Calculations on HfO2 (P42/nmc) (under +0.75% of biaxial strain in the (001) plane) with GGA-PBE yield a lattice parameter a of 3.616 Å and a c of 5.214 Å.